DFT results

At the r²SCAN+rVV10 level, the reaction Ge-Ge + H2 → Ge-H + H-Ge of one molecule with one Ge-Ge bond in amorphous GeSe (at one 2.55 Å bond picked as typical, with the attacked Ge bonded to 2 Se and 2 Ge, and the leaving Ge to 3 Se and 1 Ge at angles of 105°, 115° and 132° to the bond, in the product) (remark: a learned potential made the glass) shows a distance of the leaving Ge from the Ge under attack of 3.81 Å, a r(Ge_attacked–H_mol) for the molecule's attacking atom of 1.54 Å, a distance of the transferred hydrogen from the incoming molecule's attacking hydrogen of 2.02 Å and a distance between the leaving-group germanium and the transferring hydrogen of 1.52 Å.